First-principles data

formula; space group; functional; remark; formation energy referenced to the I4/m phases of TaCo₄ and WCo₄ [meV/atom]
TaW₂Co₁₂; I4/m, No. 87; r2SCAN; doubtful: it includes the strain energy of another functional's geometry; -2.436